Calculated properties

Within PBEsol, Mn5CuGe2 [Amm2, orthorhombic] is found to have an electronic density of states near the Fermi level (within about 0.4 eV) of 0.949 states/eV per atom, a spin polarization around the Fermi energy of 27.03 %, a highest spin magnetic moment among all atomic sites of 1.929 μ_B and a Mn3Ge–Cu3Ge mixing energy (P63/mmc endmembers as reference) of 45.73 meV/atom.